Calculated properties

1. GaAl4P4As (#82): DFT (PBEsol) hole conductivity effective mass (directional harmonic mean) 0.297 m_e, G_VRH 45.63 GPa, Young's modulus E in the Hill approximation 115.8 GPa, single-crystal elastic constant C11 134.8 GPa, single-crystal elastic constant C12 52.52 GPa
2. HfZr3O8 (#166): LMBJ hole conductivity effective mass (directional harmonic mean) 0.769 m_e
3. InAl3P3Sb (#25), uniaxial strain ∥ [001]: +2%: DFT (PBEsol) (remark: doubtful) hole conductivity effective mass (directional harmonic mean) 0.359 m_e
4. C18H16N4O2 (P-1), at 6 GPa: r2SCAN+D3(BJ) (remark: doubtful) hole conductivity effective mass (directional harmonic mean) 2.752 m_e